Computed values

* Co2Fe3 (C2/m), -1.2% biaxial strain in the (001) plane: N12 DOS within ~0.2 eV of E$_{F}$ 0.896 states/eV per atom, spin polarisation in the vicinity of the Fermi level -58.95 %, maximum atom-resolved spin moment 2.486 Bohr magnetons, strain energy 4.252 meV atom⁻¹, average in-plane stress (tensile positive) -4.885 GPa